Simulation summary

r²SCAN gives Mg2VN3 (space group Cmc21) an energy of formation of -1.16 eV/atom.
r²SCAN gives Y5Hf3N8 (space group R-3m) an energy of formation of -1.97 eV/atom.
r²SCAN gives CaZn2 (space group Imma) an energy of formation of -0.32 eV/atom. As measured, CaZn2 (Imma) has a formation enthalpy of -22.5 kcal/mol (298 K).
r²SCAN predicts that LuZr (space group P6̄m2, #187) has an energy of formation of 0.06 eV/atom.
r²SCAN predicts that Ni₈SiP₂ (space group Immm, #71) has an energy of formation of -0.42 eV/atom.
r²SCAN predicts that Y₄Ga₂O (space group I4/mmm, #139) has an energy of formation of -1.32 eV/atom.
r²SCAN gives SrMgAg2 (space group P63/mmc) an energy of formation of -0.23 eV/atom.
r²SCAN predicts that Co₄Rh₄Si (space group I4/mmm, #139) has an energy of formation of -0.18 eV/atom.
r²SCAN predicts that Sr₃In₂Ge (space group Cmcm, #63) has an energy of formation of -0.62 eV/atom.
r²SCAN predicts that Zn₃BeSe₄ (space group P4̄3m, #215) has an energy of formation of -0.86 eV/atom.
r²SCAN predicts that Ag₂InGaS₄ (space group I4̄, #82) has an energy of formation of -0.60 eV/atom.
r²SCAN gives Hf₂N (space group P4₂/mnm, #136) an energy of formation of -1.37 eV/atom.